{"compound": "a-InGaZnO (In:Ga:Zn = 1:3:2)", "system": "In atom (neighbours O at 2.04, 2.07, 2.09 and 2.14 Å; nearest metal Zn at 3.29 Å; 2.37 Å from the defect) at an O vacancy (charge +1; the missing O was bonded to 2 In, 1 Ga and 1 Zn; nearest metals In at 2.1 Å, Zn at 2.2 Å, In at 2.4 Å, Ga at 3.0 Å and Zn at 3.1 Å)", "method": "DFT (r2SCAN)", "remark": "a learned potential made the glass; this form is never the stable one in HSE06", "atomic s spin population ρs in the PAW sphere [electrons]": 0.005, "p-projected spin density integrated over the atomic PAW sphere [electrons]": 0.004, "d spin density integrated over the atom's PAW sphere [electrons]": 0.002}
{"compound": "Pca2_1 Hf0.5Zr0.5O2 (101) slab in vacuum (6 cation layers)", "system": "polar axis along c, alternating Hf and Zr planes, 1 OH⁻ adsorbed on the positive surface and 1 H⁺ on the negative surface per 37 Å² cell", "method": "r2SCAN+rVV10", "remark": "not checked against measurements; sensitive to the arrangement of H", "E_vac at the face with positive polarisation charge referenced to E_vac at the face with negative polarisation charge [eV]": 0.03, "shift in bulk-based ionization potential from the bare-slab value (averaged over both surfaces) [eV]": -0.73}
{"compound": "SiF3I(ads) on PtSi(011) (b < a < c setting) with outermost Si layer", "method": "optB88-vdW//rev-vdW-DF2", "remark": "the same calculation in rev-vdW-DF2 missed its lab check on binding energies", "free energy of adsorption with harmonic vibrational contributions at 200 °C and 10 Pa [eV]": 0.78, "free energy of adsorption with harmonic vibrational contributions at 300 °C and 10 Pa [eV]": 1.02, "free energy of adsorption with harmonic vibrational contributions at 400 °C and 10 Pa [eV]": 1.26}
{"compound": "random fcc Cu0.917Ga0.083 alloy with an intrinsic stacking fault on (111)", "system": "no segregation", "method": "RPBE on r2SCAN geometries", "remark": "the same calculation in r2SCAN missed its lab check", "SFE [mJ/m²]": 6.1}
{"compound": "gaseous BiCl2⁺", "system": "singlet, cation of: bismuth dichloride", "method": "ωB97X-D3(BJ)", "ω_harm (mode 1 of 3, numbered by increasing wavenumber) [cm-1]": 130, "ω_harm (mode 2 of 3, numbered by increasing wavenumber) [cm-1]": 407, "ω_harm (mode 3 of 3, numbered by increasing wavenumber) [cm-1]": 423}
{"compound": "HfO2", "space_group": "Pca21", "system": "tungsten substitutional on hafnium (W_Hf), lowest formation energy configuration for each q", "method": "hybrid DFT (HSE06)", "remark": "not checked against measurements", "hydrostatic strain-induced shift in formation energy for charge state q = +2 at ΔV/V = -1.5%, with EF at the valence band maximum [meV]": -89, "hydrostatic strain-induced shift in formation energy for charge state q = +2 at ΔV/V = +1.5%, with EF at the valence band maximum [meV]": 58, "change in defect formation energy at -2% biaxial strain in the (001) plane for charge state +2, with the Fermi level at the VBM [meV]": -116, "ΔEf (q = +2, EF = E_VBM) at -1% strain under uniaxial stress along [100] [meV]": 40, "ΔEf (q = +2, EF = E_VBM) at +1% strain under uniaxial stress along [100] [meV]": -55}
{"compound": "a-InGaZnO (In:Ga:Zn = 10:1:1)", "system": "In atom (bonded to 5 O at 2.07 to 2.27 Å), defect-free, melt-quenched sample 3", "method": "HSE06 on r2SCAN geometries", "remark": "such values missed their lab check, which had only other elements; a learned potential made the glass; the sign means little, as η is near 1", "quadrupole coupling constant C_Q of ¹¹⁵In [MHz]": -297}
{"compound": "wurtzite GaN with In on 8.33% of the cation sites", "system": "(0001) film at +2% biaxial strain, one quasi-random Ga44In4N48 cell", "method": "DFT (r2SCAN)", "remark": "not checked against measurements", "electromechanical coupling coefficient k_t² [%]": 3.0}
{"compound": "electron-attachment-induced fragmentation of vapor-phase SF2Br into SFBr⁻ and neutral F", "method": "CCSD(T)//ωB97X-D3(BJ)", "remark": "not checked against measurements", "thermodynamic energy threshold E_thr at 0 K [eV]": 0.07}
{"compound": "beta-Si3N4", "space_group": "P63/m", "system": "Sn on Si's site, charge -2, Sn relaxed off the site, like an interstitial beside a vacancy, no free-carrier scattering, 1e20 defects/cm³, averaged over directions", "method": "HSE06 (partly with r2SCAN force constants) + T-matrix and Boltzmann transport", "remark": "the same calculation in r2SCAN missed its lab check on dopants that give free carriers; the defect's scattering is probably a little low; this method makes the pure crystal's conductivity far too high; a defect's relative effect may be much too large", "decrease in the lattice contribution to the thermal conductivity at 300 K [%]": 69}
{"compound": "gas-phase dissociation Ti(vinyl)Cl3⁻ → Ti(vinyl)Cl2⁻ (rearranged) + Cl", "method": "ωB97M-V//ωB97X-D3(BJ)", "remark": "not checked against measurements; unsure, as CCSD(T) disagrees", "fragmentation energy at 0 K [eV]": 4.80}
{"compound": "otherwise H-terminated 4H-SiC(000-1) with bilayer steps", "system": "reaction Br* + H* → HBr(g) (recombinative desorption) at an atom of a step's edge and a top atom bonded to it (Si-Br and C-H), slab model with a 2.62 nm² lateral cell", "method": "HSE06-D3(BJ)//r2SCAN+rVV10", "remark": "not checked against measurements", "ΔE_rxn (separated products) [eV]": 4.07, "surface reaction energy excluding product desorption [eV]": 3.60, "desorption energy of the volatile product [eV]": 0.47}
{"compound": "α-quartz SiO2", "space_group": "P3221", "system": "carbon–tin complex (C_Si–Sn_Si), charge +1, spin 1/2, about C1 symmetry, nucleus: C with 3 O at 1.26 to 1.29 Å, part of the defect, 2.53 Å from the atom with the most spin", "method": "hybrid DFT (HSE06)", "isotropic ¹³C hyperfine coupling constant [MHz]": 0.08, "¹³C anisotropic hyperfine parameter b (A∥ = a + 2b) [MHz]": 1.00, "site spin magnetisation (Voronoi-cell integration) [electrons]": -0.001}
{"compound": "hydrogen interstitial (H_i) in a-In-Ga-Zn-O with In:Ga:Zn = 5:1:6", "system": "site average, O bonded to 1×Ga + 2×Zn", "method": "DFT (r2SCAN)", "remark": "a learned potential made the glass; not checked against measurements", "relative energy with respect to the average oxygen site, charge +1 [eV]": -0.15}
{"compound": "Ni2In3", "space_group": "P-3m1", "system": "r2SCAN structure", "method": "DFT (r2SCAN)", "ρ₀λ product along a (constant mean free path approximation) [×10⁻¹⁶ Ω m²]": 12.9, "ρ₀λ product along c (constant mean free path approximation) [×10⁻¹⁶ Ω m²]": 19.8, "resistivity-mean free path product ρλ in the constant-λ approximation (from the orientationally averaged conductivity) [×10⁻¹⁶ Ω m²]": 14.6}
{"compound": "5-layer stack of WSe2 in AbA BaB AcA CaC AcA stacking", "system": "stacking listed bottom to top, anions in uppercase", "method": "optB86b-vdW", "remark": "not checked against measurements", "difference in mean electrostatic potential at the atomic sites (layer 2 minus layer 1, counted from the bottom) [mV]": 8.2, "difference in mean electrostatic potential at the atomic sites (layer 3 minus layer 2, counted from the bottom) [mV]": -49.1, "difference in mean electrostatic potential at the atomic sites (layer 4 minus layer 3, counted from the bottom) [mV]": -1.0, "difference in mean electrostatic potential at the atomic sites (layer 5 minus layer 4, counted from the bottom) [mV]": -8.9}